DFT results

Within GFN1-xTB (tight binding), GaP (gallium phosphide) (-0.5% isotropic strain within the (001) plane) is found to have a strain energy E_s of 0.375 meV/atom and an average in-plane stress (tensile positive) of -0.543 GPa.
Within MACE-MPA-0 (machine-learned potential), LaAl2Ge2 (lanthanum aluminum germanide) (space group No. 164) (under uniaxial strain of -1% in the [0001] direction) is found to have a strain energy E_s of 0.432 meV/atom and a tension-positive uniaxial stress of -0.621 GPa.